According to rev-vdW-DF2, the band of the O-H stretch of weakly hydrogen-bonded OH bonded to Si (the lower in wavenumber of 2 such; one mode per cell) at the reacting site before the step O-H* + SiH2I2 → O-SiH2I* + HI on hydroxylated α-cristobalite SiO2(101) (single silanols, 4.9 OH/nm²) (A_cell = 1.6 nm²) (remark: not checked against measurements) has an IR intensity per cell with the field normal to the surface of 17 km/mol.